Calculated properties

* Si–Ge bond cleavage in SiHF2-GeH3 (a cluster model of SiGe) by F⁻ in aqueous solution, associative attack at 1 molar etchant, with 3 more water molecules included explicitly: ωB97M-V/C-PCM//B3LYP-D4 (remark: this method missed its lab check) Gibbs energy of the reactant complex relative to the separated reactants (25 °C) 28.9 kJ/mol, Gibbs energy of the first intermediate relative to the separated reactants (adduct, 25 °C) -20.5 kJ/mol, Gibbs energy of the second intermediate relative to the separated reactants (adduct, 25 °C) 6.2 kJ/mol, Gibbs energy of the third transition state relative to the separated reactants (Si-Ge breaks, 25 °C) 22.4 kJ/mol, Gibbs energy of the third intermediate relative to the separated reactants (with the bond broken and a new group on the center, 25 °C) -1.0 kJ/mol, Gibbs energy of the product complex relative to the separated reactants (25 °C) -120.8 kJ/mol